Simulation summary

We ran r²SCAN molecular dynamics on the recoil ejection of Si from the surface of α-cristobalite SiO2(101) at a coverage of 4.9 F/nm² (kick along the outward normal to the Si atom, which has 4 Si-O bonds to the surface and lies 2.44 Å below the highest atom, 1.63 nm² cell at 0 K, one trajectory after a recoil of 32.23 eV) and found that its outward z-displacement of Si at time 34.25 fs is 3.56 angstrom, its outward z-displacement of Si at time 42.48 fs is 4.08 angstrom, its outward z-displacement of Si at time 50.21 fs is 4.51 angstrom, its outward z-displacement of Si at time 60.47 fs is 5.03 angstrom and its outward z-displacement of Si at time 71.51 fs is 5.55 angstrom.